First-principles data

compound; space group; method; remark; energy of formation [eV/atom]
rhombohedral MnSnO₃; R32; PBEsol; not the ground state; -1.6
CdZn3S2Te2; Cmm2; PET-OMAD-S (machine-learned potential); -; -0.5
monoclinic ordered Mg₀.₂₅Zn₀.₅Cd₀.₂₅O; Pm; SCAN; -; -1.8
TaW3Ge4Si4; Cm; LAK; doubtful: it includes the strain energy of another functional's geometry; 0.0